NaLuTe2 (P63/mmc) by HSE06 → formation energy -1.46 eV/atom
GeSeS (P2/m) by HSE06 (remark: doubtful: it includes the strain energy of another functional's geometry) → formation energy 0.04 eV/atom
Ta3W6Mo2 intermetallic (C2/m) by PET-OMat-S (machine-learned potential) → formation energy -0.08 eV/atom
C4H8N10O8 (P-1) by r²SCAN+D3(BJ) → formation energy -0.12 eV/atom
C2H10N2OS3W (P21/c) by rSCAN (remark: doubtful: it includes the strain energy of another functional's geometry) → formation energy -0.50 eV/atom
Ga2Al4P3As3 (P3m1) by GAM → formation energy -0.03 eV/atom
cadmium nitride CdN3 (P21/c) by vdW-DF-cx → formation energy 0.28 eV/atom
LaSb2O4Cl (P4/mmm) by SevenNet-l3i5 (machine-learned potential) → formation energy -1.98 eV/atom
barium bismuth selenide Ba4Bi2Se (I4/mmm) by PBEsol → formation energy -1.12 eV/atom
C6H6N2O2Te (P-1) by r²SCAN+D3(BJ) → formation energy -0.13 eV/atom
ordered Ge0.75Si0.25C (Pm) by HSE06 (remark: doubtful: it includes the strain energy of another functional's geometry) → formation energy 0.88 eV/atom
potassium calcium zirconium selenide K2CaZrSe4 (P2/m) by HSE06 → formation energy -1.68 eV/atom
scandium platinum germanide ScPt3Ge (P4mm) by PBEsol → formation energy -0.82 eV/atom
Nb3PtS8 (P-3m1) by r²SCAN+D3(BJ) → formation energy -1.05 eV/atom
hafnium niobium molybdenum carbide Hf2Nb3MoC4 (P3m1) by rMS-RPBEl → formation energy -0.36 eV/atom
Nd3FeSn intermetallic (Pm-3m) by PBEsol (remark: doubtful) → formation energy -0.39 eV/atom
molybdenum vanadium telluride Mo3VTe8 (Pmm2) by vdW-DF2 → formation energy -0.15 eV/atom
Ag3CoCu6Al2 intermetallic (Cm) by r²SCAN+rVV10 (remark: doubtful: it includes the strain energy of another functional's geometry) → formation energy 0.03 eV/atom
PdAu3Ga6 intermetallic (P3m1) by r²SCAN → formation energy -0.29 eV/atom
1T-stannic selenide by LDA (remark: doubtful: it includes the strain energy of another functional's geometry) → formation energy -0.33 eV/atom; vs lab value: formation enthalpy = -124.7 kJ/mol (298 K)
gallium bismide (GaBi) (Pm-3m) by PBEsol → formation energy 0.10 eV/atom
Ca2Ni4AgBi3 intermetallic (P-4m2) by r²SCAN+rVV10 → formation energy -0.22 eV/atom
lithium copper zirconium telluride LiCu3ZrTe4 (P-43m) by HSE06 → formation energy -0.67 eV/atom
barium aluminum gallium oxide Ba2Al3GaO8 (P3) by revTPSS (remark: doubtful: it includes the strain energy of another functional's geometry) → formation energy -2.86 eV/atom